{"compound": "FeNiSb4", "space_group": "P21", "system": "no spin", "method": "r2SCAN", "ΔHf [eV atom⁻¹]": 0.0}